r²SCAN run on Li2BaMg(PO4)2 [P-3] finished: bulk-to-shear modulus ratio = 1.57, speed of sound (longitudinal) = 6.69 km s⁻¹, transverse elastic wave velocity v_t = 3.93 km s⁻¹, average elastic wave velocity v_m = 4.36 km s⁻¹, Debye temperature = 581 K, κ_L,min = 1.6 W/mK
r2SCAN shifted to the HSE06 gap run on Rb4YNp3O12 [Im-3m] finished: n(0) = 2.04, high-frequency dielectric constant ε_∞ = 4.15, 589 nm refractive index = 2.11, Abbe number V_d = 15, absorption threshold for vertical transitions at α = 1 μm⁻¹ = 2.90 eV, calculated excess of the optical onset over the energy gap = 0.13 eV
r²SCAN run on Ga1 Sc1 Si1 [C2/m, #12] finished: ε_2^inter(0.5 eV) = 71, ε_2^inter(0.75 eV) = 56, ε_2^inter(1 eV) = 51, ε_2^inter(1.25 eV) = 38, ε_2^inter(1.5 eV) = 29, ε_2^inter(2 eV) = 24
r2SCAN+rVV10 run on SF6 [C2/m] finished: elastic shear modulus = 7.2 GPa, Young's modulus E = 18.3 GPa, negative ratio of transverse to axial strain = 0.26, mass per unit volume = 2.93 g/cm3, incompressibility K = 12.8 GPa, A^U = 0.81 [expt.: SF6 (phase not stated): density = 2.863 g/cm³ (77.95 K), bulk modulus = 2.62 GPa]
r2SCAN+rVV10 run on Cl6 S8 W1 [P-1, #2] finished: hole effective mass m_h* at 5° from [010] = 4.0 m₀, hole effective mass at 6° from the normal to the bc plane = 8.2 m₀, valence-band hole effective mass at an angle of 7° to c = 16 m₀
r²SCAN run on SrCaZnGe [F-43m] finished: optical absorption per unit volume of a small spherical particle in water between 400 and 700 nm = 20 μm²/μm³, optical absorption per unit volume of a small spherical particle in water between 700 and 1350 nm = 5.1 μm²/μm³
r²SCAN run on Am1 Fr2 O4 [I4/mmm, #139] finished: formation energy per atom = -2.06 eV per atom
r²SCAN run on Ga1 Mn1 [I4/mmm, #139] (remark: metallic, and in good metals electrons carry most of the heat) finished: bulk-to-shear modulus ratio = 1.74, speed of sound (longitudinal) = 4.55 km s⁻¹, transverse elastic wave velocity v_t = 2.60 km s⁻¹, average elastic wave velocity v_m = 2.89 km s⁻¹, Debye temperature = 343 K, κ_L,min = 0.86 W/mK
r²SCAN run on Mo2 Ta1 V1 [P4/mmm, #123] finished: principal EFG component V_zz at the Ta site = 1.46 ×10²¹ V/m², EFG asymmetry parameter η at the Ta site = 0.00, magnitude of the Ta quadrupole coupling constant = 112 MHz, highest-frequency Ta NQR line = 23.9 MHz, principal EFG component V_zz at the V site = -0.58 ×10²¹ V/m², EFG asymmetry parameter η at the V site = 0.00
r2SCAN+rVV10 run on Ge1 Si1 Te2 Y4 [P2/m, #10] finished: nearest-neighbour bond length d(Y–Ge) = 2.89 angstrom, nearest-neighbour bond length d(Y–Si) = 2.89 angstrom, nearest-neighbour bond length d(Y–Te) = 3.14 angstrom
r²SCAN run on TiCrCo2 [P4/mmm] finished: site-projected magnetic moment of Ti = -0.53 μB, site-projected magnetic moment of Cr = 2.37 μB, site-projected magnetic moment of Co = 1.28 μB
r2SCAN+rVV10 shifted to the HSE06 gap run on C4H9Cl3Sn [P21/m] finished: n(0) = 1.75, high-frequency dielectric constant ε_∞ = 3.06, 589 nm refractive index = 1.79, long-wavelength birefringence = 0.116, birefringence Δn at 589 nm = 0.149, Abbe number V_d = 26
r²SCAN run on Ca2 N4 Rb1 Re1 [Pmn21, #31] finished: Rb 4p PDOS per atom integrated over occupied states = 6.0, occupied Rb 4p band center relative to the valence band maximum = -10.32 eV, Re 5d PDOS per atom integrated over occupied states = 4.3, occupied Re 5d band center relative to the valence band maximum = -3.77 eV, N 2p PDOS per atom integrated over occupied states = 4.4, occupied N 2p band center relative to the valence band maximum = -1.77 eV
r²SCAN run on Ta9 W1 [P21/m, #11] finished: plasma frequency = 5.51 eV, RMS Fermi velocity = 4.36 ×10⁵ m/s, resistivity–mean free path product (ρλ) = 7.73 ×10⁻¹⁶ Ω m², lowest Drude plasma frequency = 5.38 eV, maximum plasma frequency = 5.66 eV, product of resistivity and electron mean free path along the most favourable axis = 7.19 ×10⁻¹⁶ Ω m²
r²SCAN run on Co5 Cr1 Ga4 [P4/mmm, #123] finished: site-projected magnetic moment of Cr = 1.75 μB
r²SCAN run on Al1 Ba1 Mg2 Zn4 [R-3m, #166] finished: real part of the dielectric function at 633 nm = -9.7, imaginary permittivity ε″ at 633 nm = 24